Simulation summary

With r²SCAN, we obtain for the rhombohedral GaAlNP(11-20) surface [R3m, No. 160] (5.2 Å thick film) an electron work function of 4.61 eV.
In experiments on In (I4/mmm), the work function is 4.2 eV (clean surface in vacuum). Calculations on the cubic In(001) surface [I-43d, No. 220] (5.6 Å thick film) with DFT-LDA (remark: doubtful) yield an electron work function of 4.13 eV.
With GGA-PBEsol, we obtain for a (0001)-oriented slab of Ti (thickness ≈ 14 Å) an electron work function of 4.47 eV.
Calculations on the NaCl-type YSb(001) surface (9.2 Å thick film) with GGA-PBE yield an electron work function of 3.67 eV.
With DFT-LDA, we obtain for the cubic TiCo2Mn(110) surface [Fm-3m, No. 225] (4.0 Å thick film) an electron work function of 4.57 eV.
Calculations on the orthorhombic Ti2CuAl(110) surface [Pmmm, No. 47] (9.3 Å thick film) with GGA-PBEsol yield an electron work function of 4.38 eV.
With DFT-LDA, we obtain for the orthorhombic Nb2AsP(010) surface [Imm2, No. 44] (6.8 Å thick film) an electron work function of 4.85 eV.
Calculations on the hexagonal Nb3Te4(0001) surface [P63/m, No. 176] (5.5 Å thick film) with GGA-PBE yield an electron work function of 4.46 eV.
With revPBE, we obtain for the tetragonal LaRhGe3(100) surface [I4mm, No. 107] (8.9 Å thick film) an electron work function of 3.91 eV.
With GGA-PBEsol, we obtain for the (311) surface of AuGe2 [Fm-3m] (7.5 Å film) an electron work function of 4.56 eV.
With WC, we obtain for the hexagonal TaNbC2(11-20) surface [P-6m2, No. 187] (7.4 Å thick film) an electron work function of 4.15 eV.
Calculations on a (001) film of Fe (about 10 Å thick) with DFT-LDA yield an electron work function of 4.28 eV.